crystal; method; remark; hopping rate per path for step descent at 25 °C [s⁻¹]; hopping rate per path for step descent at 100 °C [s⁻¹]; hopping rate per path for step descent at 250 °C [s⁻¹]; hopping rate per path for step descent at 400 °C [s⁻¹]
isolated Au adatom at the B-type step (triangular microfacet) on Cu(111); transition-state theory on PBEsol with r²SCAN+rVV10's prefactor; the same calculation in r2SCAN+rVV10 missed its lab check on barriers; 21000; 760000; 4.6e+07; 4.5e+08